Computed values

With r2SCAN molecular dynamics, we obtain for one impact of a neutral 15 eV Ar atom on monolayer WS₂ (incident along the normal, on a line that passes 0.49 Å from S at the top and 1.42 Å from W 1.6 Å below the top, slab at 0 K, depths below the host's highest atom, negative above it) (remark: one trajectory, not a mean) a gain in potential energy (at 69 fs) of 5.45 eV, a gain in potential energy (at 83.9 fs) of 5.87 eV, a gain in potential energy (at 96.5 fs) of 6.50 eV, a gain in potential energy (at 108.7 fs) of 6.33 eV, a gain in potential energy (at 120.9 fs) of 5.75 eV and a gain in potential energy (at 162.6 fs) of 2.89 eV.
With r2SCAN molecular dynamics, we obtain for the recoil ejection of Ni from the surface of pristine NiAl(110) (kick along the outward normal to the Ni atom, which has 4 Ni-Ni and 6 Ni-Al bonds to the surface and lies 0.17 Å below the highest atom, 0.92 nm² cell at 0 K, one trajectory after a recoil of 6.227 eV) a gain in potential energy (at 129.4 fs) of 5.57 eV and a gain in potential energy (at 180.05 fs) of 5.76 eV.
With r2SCAN molecular dynamics, we obtain for one impact of a neutral 50 eV Ar atom on monolayer of WSe2 (incident along the normal, aimed at a point 0.1 Å from the middle of the widest gap between the top atoms, on a line that passes 1.81 Å from Se at the top and 1.94 Å from Se at the top, slab at 0 K, depths below the host's highest atom, negative above it) (remark: one trajectory, not a mean) a gain in potential energy (at 23 fs) of 19.19 eV, a gain in potential energy (at 28.7 fs) of 19.92 eV, a gain in potential energy (at 40.7 fs) of 21.54 eV, a gain in potential energy (at 61.7 fs) of 20.38 eV, a gain in potential energy (at 80.5 fs) of 14.69 eV and a gain in potential energy (at 92.2 fs) of 17.14 eV.
Calculations on one impact of a neutral 25 eV Xe atom on W(110) without adsorbates (incident along the normal, aimed at a point 0.1 Å from the highest W atom, on a line that passes 0.10 Å from W at the top and 1.48 Å from W 2.1 Å below the top, slab at 0 K, depths below the host's highest atom, negative above it) with r2SCAN molecular dynamics (remark: one trajectory, not a mean) yield a gain in potential energy (at 76.6 fs) of 9.87 eV, a gain in potential energy (at 111.5 fs) of 13.01 eV, a gain in potential energy (at 147.4 fs) of 15.52 eV, a gain in potential energy (at 183.4 fs) of 16.79 eV, a gain in potential energy (at 225.4 fs) of 11.60 eV and a gain in potential energy (at 393.4 fs) of 9.62 eV.
With r2SCAN molecular dynamics, we obtain for one impact of a neutral 5 eV Cl atom on rearranged form of amorphous SiO2 with F (incident along the normal, on a line that passes 0.56 Å from F 1.4 Å below the top and 0.92 Å from Si 2.3 Å below the top, slab at 0 K, depths below the host's highest atom, negative above it) (remark: the total energy wasn't well conserved; one trajectory, not a mean; a learned potential made the glass) a gain in potential energy (at 394.2 fs) of 1.04 eV.
With r2SCAN molecular dynamics, we obtain for one impact of a neutral 4 eV Xe atom on Pt(111) without adsorbates (incident at 45° from the normal, on a line that passes 0.89 Å from Pt at the top and 1.11 Å from Pt at the top, slab at 0 K, depths below the host's highest atom, negative above it) (remark: one trajectory, not a mean) a gain in potential energy (at 148.4 fs) of 1.94 eV, a gain in potential energy (at 178.4 fs) of 1.09 eV, a gain in potential energy (at 214.4 fs) of 1.16 eV, a gain in potential energy (at 250.4 fs) of 1.05 eV, a gain in potential energy (at 322.4 fs) of 0.76 eV and a gain in potential energy (at 358.4 fs) of 0.67 eV.
With r2SCAN molecular dynamics, we obtain for one impact of a neutral 50 eV Ar atom on rearranged form of bare β-Si3N4(0001) (incident at 30° from the normal, on a line that passes 0.99 Å from N 1.7 Å below the top and 1.98 Å from Si 1.9 Å below the top, slab at 0 K, depths below the host's highest atom, negative above it) (remark: one trajectory, not a mean) a gain in potential energy (at 257.7 fs) of 15.46 eV and a gain in potential energy (at 422.7 fs) of 6.06 eV.
With r2SCAN molecular dynamics, we obtain for one impact of a neutral 50 eV Ar atom on clean Si₀.₅Ge₀.₅(100)-p(2×2) surface with buckled dimers (incident along the normal, on a line that passes 0.68 Å from Ge 4.4 Å below the top and 1.25 Å from Si 5.8 Å below the top, slab at 0 K, depths below the host's highest atom, negative above it) (remark: one trajectory, not a mean) a gain in potential energy (at 26.4 fs) of 6.32 eV, a gain in potential energy (at 31 fs) of 10.65 eV, a gain in potential energy (at 38.5 fs) of 32.65 eV, a gain in potential energy (at 75.8 fs) of 16.42 eV, a gain in potential energy (at 206.8 fs) of 20.39 eV and a gain in potential energy (at 332.8 fs) of 20.22 eV.
Calculations on the recoil ejection of TiCl from the surface of chlorinated rutile TiO2(110), with 2.6 terminal Cl and 2.6 bridging Cl per nm² (kick along the outward normal to the group TiCl as a whole, which has 5 Ti-O bonds to the surface and whose Ti lies 2.21 Å below the highest atom, 1.15 nm² cell at 0 K, one trajectory after a recoil of 23.34 eV) with r2SCAN molecular dynamics yield a gain in potential energy (at 7.38 fs) of 1.13 eV, a gain in potential energy (at 14.93 fs) of 3.76 eV, a gain in potential energy (at 22.81 fs) of 6.88 eV, a gain in potential energy (at 31.3 fs) of 9.61 eV, a gain in potential energy (at 42.47 fs) of 12.17 eV and a gain in potential energy (at 56.11 fs) of 14.87 eV.
With r2SCAN molecular dynamics, we obtain for one impact of a neutral 35 eV Ar atom on initially bare Si(100), with buckled dimers (p(2×2)), after adding 13.5 F per nm² (incident along the normal, aimed at a point 0.1 Å from the highest Si atom, on a line that passes 1.30 Å from F 0.8 Å above the top and 1.50 Å from F 0.6 Å above the top, slab at 0 K, depths below the host's highest atom, negative above it) (remark: one trajectory, not a mean) a gain in potential energy (at 1 fs) of -0.03 eV, a gain in potential energy (at 6 fs) of 0.15 eV, a gain in potential energy (at 11 fs) of 1.86 eV, a gain in potential energy (at 16.4 fs) of 8.91 eV, a gain in potential energy (at 21.8 fs) of 18.11 eV and a gain in potential energy (at 27.8 fs) of 13.26 eV.
Calculations on the recoil ejection of AlBr2 from the surface of initially clean Al(111) with 10.9 Br atoms added per nm² (kick along the outward normal to the group AlBr2 as a whole, which has 2 Al-Br bonds to the surface and whose Al lies 2.06 Å below the highest atom, 0.83 nm² cell at 0 K, one trajectory after a recoil of 1.834 eV) with r2SCAN molecular dynamics (remark: may be off, as the trajectory didn't conserve energy well) yield a gain in potential energy (at 39.03 fs) of 0.34 eV, a gain in potential energy (at 89.67 fs) of 0.65 eV, a gain in potential energy (at 179.27 fs) of 0.69 eV, a gain in potential energy (at 522.1 fs) of 0.91 eV, a gain in potential energy (at 1133.74 fs) of 1.00 eV and a gain in potential energy (at 1285.68 fs) of 1.17 eV.
With r2SCAN molecular dynamics, we obtain for one impact of a neutral 25 eV Xe atom on monolayer MoS₂ (incident along the normal, aimed at a point 0.1 Å from the highest Mo atom, on a line that passes 1.77 Å from S at the top and 1.80 Å from S at the top, slab at 0 K, depths below the host's highest atom, negative above it) (remark: one trajectory, not a mean) a gain in potential energy (at 683.1 fs) of 7.30 eV.
With r2SCAN molecular dynamics, we obtain for the recoil ejection of Zn from the surface of non-crystalline InGaZnO₄ with OH, rearranged, then with added HF at an areal density of 3.4 nm⁻² (kick along the outward normal to the Zn atom, which has 3 Zn-O and 1 Zn-F bonds to the surface and lies 1.29 Å below the highest atom, 1.16 nm² cell at 0 K, one trajectory after a recoil of 10.38 eV) (remark: may be off, as the trajectory didn't conserve energy well; a learned potential made the glass) a gain in potential energy (at 194.8 fs) of 8.05 eV, a gain in potential energy (at 221.8 fs) of 7.37 eV, a gain in potential energy (at 251.83 fs) of 6.60 eV and a gain in potential energy (at 285.1 fs) of 7.01 eV.
With r2SCAN molecular dynamics, we obtain for the recoil ejection of HfF4 from the surface of rearranged form of fluorinated monoclinic HfO2(-111), with F, then modified (O replaced by 2 F: 4.6 per nm²) (kick along the outward normal to the group HfF4 as a whole with ligands that it shared with its neighbours, which has 2 Hf-F and 2 F-Hf bonds to the surface and whose Hf lies 1.26 Å below the highest atom, 1.31 nm² cell at 0 K, one trajectory after a recoil of 4.253 eV) (remark: may be off, as the trajectory didn't conserve energy well) a gain in potential energy (at 467.03 fs) of 3.23 eV, a gain in potential energy (at 578.03 fs) of 3.35 eV and a gain in potential energy (at 695.02 fs) of 3.45 eV.
Calculations on the recoil ejection of Ga from the surface of pristine GaSb(110) (kick along the outward normal to the Ga atom, which has 3 Ga-Sb bonds to the surface and lies 0.77 Å below the highest atom, 1.58 nm² cell at 0 K, one trajectory after a recoil of 5.505 eV) with r2SCAN molecular dynamics yield a gain in potential energy (at 14.65 fs) of 0.60 eV, a gain in potential energy (at 27.32 fs) of 1.38 eV, a gain in potential energy (at 44.29 fs) of 2.04 eV, a gain in potential energy (at 62.57 fs) of 2.27 eV, a gain in potential energy (at 78.45 fs) of 2.53 eV and a gain in potential energy (at 98.88 fs) of 2.99 eV.